DFT results

DFT-PBEsol predicts that MgNb2Rh3 (P4/mmm) has a lowest ω_opt(Γ) (< 0 if imaginary) of 85.99 cm^-1.
Experimentally, unstrained CdAg (Pm-3m) has a resistivity of 6.6 μΩ cm (298 K). DFT-r2SCAN predicts that tetragonal CdAg (I4_1/amd, #141) (lattice fixed to that of AuAg) has a phonon-limited basal-plane resistivity at 300 K of 3.166 micro-ohm cm, a c-axis electron-phonon resistivity at 300 K of 3.413 micro-ohm cm, an electron-phonon coupling strength λ of 0.255 and a 300 K electron mean free path of 27.86 nm.